[r2SCAN] 4H-SiC [P63mc], F on C's site next to Si on C's site, 4H polytype, charge +3, C1 symmetry (remark: the structure may be metastable in r2SCAN): bond length F-Si (the shortest at the defect) = 1.807 Å, net spin moment = 0 μB
[ωB97M-V/SMD//B3LYP-D4] Si(CH3)2(OH)–CH3 + HF2⁻(aq) (Si–C cleavage, low-k SiCOH cluster model), explicit solvation by 3 extra waters, 1 molar etchant, direct channel, not via an adduct (remark: this method missed its lab check; B3LYP-D4 and ωB97M-V disagree, so the saddle may be misplaced): gas-phase electronic part of the Gibbs energy barrier at 25 °C = 54.8 kJ/mol, continuum solvation part of the Gibbs energy barrier at 25 °C = 51.5 kJ/mol, zero-point part of the Gibbs energy barrier at 25 °C = 2.5 kJ/mol, thermal enthalpy part of the Gibbs energy barrier at 25 °C = 1.7 kJ/mol, entropic (-TΔS) part of the Gibbs energy barrier at 25 °C = 49.0 kJ/mol
[PBE0-D3(BJ)//ωB97X-D3(BJ)] gaseous Zn(OH)(dmap), name: (1-dimethylamino-2-propoxo)(hydroxo)zinc (remark: not checked against measurements; the ion is at best metastable; a dipole-bound anion wouldn't show in this basis): adiabatic electron affinity = -0.15 eV
[r2SCAN] substitutional F at the O site in amorphous HfO2 between two Ru(0001) electrodes, in a-HfO2, 9.1 Å from the outermost atomic plane of the electrode at interface 1, coordinated by 3 Hf, 10.5×10¹³ cm⁻² (remark: one site in one model; includes a wider rearrangement of the stack; not checked against measurements): formation energy at the electrode's Fermi level (against F2 molecules and O2 molecules) = -1.31 eV
[transition-state theory on rev-vdW-DF2//r²SCAN+rVV10 (no better than guessing on published processes)] bare TiN(100) against amorphous Al2O3 terminated by 7.2 OH per nm², initial uptake of WF6 after the inhibitor aniline (100 Pa; a full layer wherever it stays), gas-phase precursor at a pressure of 10 Pa (remark: this method missed its lab check on sticking probabilities; first steps on ideal surfaces, not a film's selectivity; one patch of a glass that a learned potential made; the limits are for a further step that takes 1 s or no time; the slab has a lower form; this approach missed its lab check on selectivity; uptake on TiN(100) is rough): lower limit of log10 of the uptake rate on TiN(100) over that on Al2O3 (250 °C) = -16.1, upper limit of log10 of the uptake rate on TiN(100) over that on Al2O3 (250 °C) = -15.0
[PBE0-D3(BJ)] gaseous [ZnMeI]2: Zn-C distance (centre to ligand) = 1.941 Å, Zn-I distance (centre to ligand) = 2.644 Å, intrinsic atomic orbital charge on the central Zn = 1.19 e, Bader charge on the central Zn = 0.83 e, distance between the two central atoms = 3.503 Å
[ωB97M-V/SMD//B3LYP-D4] aqueous-phase Si-N cleavage by HF + AcOH in SiF3-N(SiH3)2 (SiN cluster model), 1 M pre-complexed etchant, +3 explicit H2O, associative route (remark: this method missed its lab check): electronic energy of the reactant complex relative to the separated reactants = -36.3 kJ/mol, electronic energy of the first transition state relative to the separated reactants (Si-F forms and H transfer) = -28.2 kJ/mol, electronic energy of the first intermediate relative to the separated reactants (adduct) = -82.4 kJ/mol, electronic energy of the second transition state relative to the separated reactants (H transfer) = -36.4 kJ/mol, electronic energy of the second intermediate relative to the separated reactants (adduct) = -65.3 kJ/mol, electronic energy of the third transition state relative to the separated reactants (Si-O forms) = -59.4 kJ/mol
[r2SCAN] Pb2ZrTiO6 [R3m, No. 160], tantalum incorporated on the titanium sublattice (remark: this charge state isn't settled): distance from the Ta atom to its nearest neighbour, O (charge 0) = 1.93 Å, displacement of the Ta atom from the lattice site (charge 0) = 0.04 Å
[transition-state theory on r²SCAN+rVV10] methylated amorphous SiO2 with 2.8 Si-CH3/nm² and 1.4 OH/nm² (model of SiOCH), dicarbonyl(cyclopentadienyl)(ethyl)ruthenium adsorbed on a full inhibitor layer of acetic acid (bound by AcOH + OH* → C2H3O2* + H2O; 0.7 per nm²), lateral cell area 1.45 nm², under 10 Pa of gas (remark: not checked against measurements; one patch of a glass that a learned potential made; the slab may have a lower form; with estimated vibrations): log10 of the equilibrium fractional coverage by the intact molecule, ignoring reactions (250 °C) = -9.1
[ωB97M-V/C-PCM//B3LYP-D4] Si–Si bond-breaking reaction of F⁻ with SiH(GeH3)2-SiH3, a cluster model for SiGe, in water, 1 M etchant, 3 more waters treated explicitly, associative channel (remark: this method missed its lab check): Gibbs energy of the reactant complex relative to the separated reactants (25 °C) = 50.9 kJ/mol, Gibbs energy of the first intermediate relative to the separated reactants (adduct, 25 °C) = 41.7 kJ/mol, Gibbs energy of the second intermediate relative to the separated reactants (with the bond broken and a new group on the center, 25 °C) = 91.6 kJ/mol, Gibbs energy of the third transition state relative to the separated reactants (Si-O forms and H transfer, 25 °C) = 104.9 kJ/mol, Gibbs energy of the product complex relative to the separated reactants (25 °C) = -29.6 kJ/mol
[ωB97M-V//PBE0-D3(BJ)] gas-phase reaction InCl3 + HF → InFCl2 + HCl (remark: not checked against measurements): reaction enthalpy at 298 K = 53.4 kJ/mol, Gibbs energy of reaction at 298 K and 1 bar = 49 kJ/mol, Gibbs energy of reaction at 500 K and 1 bar = 47 kJ/mol, Gibbs energy of reaction at 700 K and 1 bar = 44 kJ/mol
[RPBE on rescaled rev-vdW-DF2 geometries] one Mg atom filling a single Al vacancy 2.1 Å beneath the Al/Ni-terminated (110) facet of NiAl (remark: the same calculation in rev-vdW-DF2 missed its lab check on pure metals): substitution energy (Mg taken from solid Mg, Al returned to solid Al) = 0.99 eV, segregation energy (from the like site 4.2 Å deep, negative if this site is favored) = 0.11 eV
[RPBE//r²SCAN+rVV10] mono-H-terminated Si(111), one H per top-layer Si, etch step (*Si)3SiBr + Br(g) → (*Si)2SiBr2 + *Si• (Br• breaking the Si-Si back bond), cell area 1.15 nm² (remark: r2SCAN+rVV10 missed its lab check on barriers; a barrierless path may exist; its electronic state is in doubt; semilocal DFT tends to lower or remove radicals' barriers; the etchant has already bound at the start; the saddle may be that of another motion): activation barrier (from the start of the path) = 0.61 eV, overall barrier (largest rise from any state to a later one) = 0.61 eV
[PBEsol] w-AgI with a 180° domain wall on (10-10), IDB* zigzag inversion domain boundary, +3% biaxial strain perpendicular to the c axis (remark: not checked against measurements): wall energy = 33.2 mJ/m², barrier for the whole wall to move one step = 49.8 mJ/m², change in polarization across the wall = 39.2 μC/cm²
[LAK] Rh5Ga2As [Pbam, No. 55], r2SCAN-optimized geometry with lattice parameters c < a < b: ballistic conductance per area (across the (001) plane) = 0.484 ×10¹⁵ S/m², ballistic conductance per area (across the (100) plane) = 0.413 ×10¹⁵ S/m², ballistic conductance per area (across the (010) plane) = 0.376 ×10¹⁵ S/m², ballistic conductance per area (across the (110) plane) = 0.404 ×10¹⁵ S/m², ballistic conductance per area (across the (101) plane) = 0.450 ×10¹⁵ S/m², ballistic conductance per area (across the (011) plane) = 0.470 ×10¹⁵ S/m²
[rev-vdW-DF2] the reaction ZnCl2* → ZnCl* + Cl* on Cu(111) (remark: this method missed its lab check; the saddle is mainly another motion than the bond's breaking): activation barrier from the adsorbed reactant = 0.04 eV, energy of the transition state relative to the gas-phase reactant = -1.23 eV
[HSE06] GaAl7N8 [Cm], interstitial Ta, an ordered alloy: distance from the Ta atom to its nearest neighbour, N (charge +5) = 1.96 Å, distance from the Ta atom to its nearest neighbour, N (charge +3) = 2.07 Å, distance from the Ta atom to its nearest neighbour, N (charge +2) = 2.18 Å, distance from the Ta atom to its nearest neighbour, N (charge +1) = 2.19 Å, distance from the Ta atom to its nearest neighbour, N (charge 0) = 2.02 Å, distance from the Ta atom to its nearest neighbour, N (charge -1) = 2.06 Å
[PBEsol] wurtzite ZnO doped with 25% Be on the cation sites, (0001) layer biaxially strained by 0%, one Zn36Be12O48 quasirandom cell, no configurational averaging (remark: not checked against measurements): static permittivity perpendicular to c (at fixed strain) = 9.25, static permittivity along c (at fixed strain) = 10.41
[scalar-relativistic r²SCAN] isolated Si⁰–Mo⁰ atom pair, lowest electronic state found, head-on collision, vs. center-of-mass energy (remark: not checked against measurements): distance of closest approach (at 1 eV) = 1.751 Å, distance of closest approach (at 3 eV) = 1.664 Å, distance of closest approach (at 10 eV) = 1.490 Å, distance of closest approach (at 30 eV) = 1.275 Å, distance of closest approach (at 100 eV) = 1.011 Å, distance of closest approach (at 300 eV) = 0.760 Å
[CCSD(T)//ωB97X-D3(BJ)] gas-phase protolysis Si(CH3)3(N(CH3)2) + N2H4 → Si(CH3)3(NHNH2) + HN(CH3)2: reaction enthalpy at 298 K = -0.9 kJ/mol
[HSE06 on r²SCAN geometries] ZnO (P63mc) with H on 6.25% of the O sites (2.6×10²¹ cm⁻³), periodic array of neutral dopants, at the undoped r2SCAN lattice, site symmetry 3m, no spin-orbit coupling (remark: not checked against measurements; another form is close in energy, and other methods may prefer it; the mass is rough, as the band is strongly mixed): band velocity relative to the undoped band's (corrected for the array's band folding, at the Fermi surface) = 0.55
[optB88-vdW//rev-vdW-DF2] the reaction cyclo[CH(SiCl3)CHCHCHCH]* → cyclo[CH(SiCl2)CHCHCHCH]* + Cl* on Si-terminated PtSi(011) (axes b < a < c) (remark: the same calculation in rev-vdW-DF2 missed its lab check): activation barrier from the adsorbed reactant = 1.10 eV, energy of the transition state relative to the gas-phase reactant = -1.10 eV
[r²SCAN on PBEsol geometries] TaN [P-6m2, No. 187], randomly distributed substitutional Al on Ta sites, Ta-site fraction 24%, overall site fraction 11.8/100: density of states at the Fermi level = 0.25 states/(eV atom)
[r²SCAN-D4//ωB97X-D3(BJ)] gas-phase ligand-exchange reaction HfF4 + Al(C2H5)3 → Hf(C2H5)F3 + Al(C2H5)2F (remark: not checked against measurements): reaction enthalpy at 298 K = 13.1 kJ/mol
[r2SCAN] amorphous InGaZnO4, O atom (bonded to 1 In and 3 Zn; 3.25 Å from the defect) at interstitial H (charge +1; as a hydroxyl; nearest metals Ga at 2.4 Å, Zn at 2.5 Å, Zn at 2.7 Å, Zn at 2.8 Å and Ga at 2.9 Å) (remark: such values missed their lab check; a learned potential made the glass; includes a lasting rearrangement of the glass): quadrupole coupling C_Q of ¹⁷O = 1.69 MHz, field-gradient asymmetry η = 0.72
[PBEsol] single Cu adatom on Ru(0001) with 0.25 ML Mn substituted into the top layer (remark: the same calculation in r2SCAN+rVV10 missed its lab check on metal adatoms; the added element's arrangement is assumed): adsorption energy from the free atom (negative if bound) = -3.634 eV
[PBEsol ΔSCF on r²SCAN+rVV10 geometries] clean β-Ga2O3(010) surface, O atom (in C5HF6O2; bonded to C; accepting an H bond from O) of reacted hexafluoroacetylacetone (enol) (split into C5HF6O2 (on Ga and O) and H (on O)), 0.73 nm⁻² coverage (remark: its lab check passed, but had no case like this; the surface is metastable, as it has a lower form; other products may be lower): core-level O 1s binding energy (from the vacuum level of the adsorbate-free surface, calibrated to one measured line) = 537.58 eV, core-level O 1s binding-energy shift (relative to the substrate's own line) = 1.16 eV
[r²SCAN ΔSCF on r²SCAN+rVV10 geometries] Mo(110), with half a layer of O in threefold hollows (2×1), surface Mo atom (bonded to O and 10 Mo, and to F of the adsorbate; 1.2 Å below the adsorbate-free surface's top heavy atom; one of 2 alike) beside reacted SiF4 (split into F3Si (on O) and F (on Mo)), coverage 0.89 per nm² (remark: its lab check passed, but had no case like this; other products may be lower): core-level Mo 3d5/2 binding energy (from the Fermi level, calibrated to one measured line) = 228.06 eV, core-level Mo 3d5/2 binding-energy shift (relative to the substrate's own line) = 0.16 eV, initial-state part of the Mo 3d5/2 shift (relative to the substrate's own line) = 0.33 eV, final-state (screening) part of the Mo 3d5/2 shift (relative to the substrate's own line) = -0.17 eV
[ωB97M-V//ωB97X-D3(BJ)] gaseous S(OMe)2, name: dimethoxosulfur: S 3p share of the extra electron's orbital in the relaxed anion = 60 %, O 2p share of the extra electron's orbital in the relaxed anion = 32 %, root-mean-square radius of the extra electron's orbital in the relaxed anion = 1.7 Å
[ωB97M(2)//PBE0-D3(BJ)] gas-phase reaction Si(nPr)Cl3 + H2O → Si(nPr)Cl2(OH) + HCl (remark: not checked against measurements; the barrier from the reactants' complex may be much higher): activation enthalpy at 298 K (one step, from separated reactants) = 79.2 kJ/mol
[harmonic transition-state theory on RPBE//rev-vdW-DF2] elementary step CHCHCHCHC* + * → CHCHCHC* + CH* on Si-terminated TiSi2(111) in the C54 phase (remark: the surface itself rearranges): log10 of the forward rate constant in s⁻¹ (200 °C) = -5.3, log10 of the forward rate constant in s⁻¹ (300 °C) = -2.2, log10 of the forward rate constant in s⁻¹ (400 °C) = 0.0, log10 of the backward rate constant in s⁻¹ (300 °C, per site at unit coverages) = 3.5
[ωB97M-V//ωB97X-D3(BJ)] the gas-phase dissociation Si(tBu)Cl3⁻ → SiCl3 + tBu⁻ (remark: not checked against measurements): dissociation energy at 0 K = 4.05 eV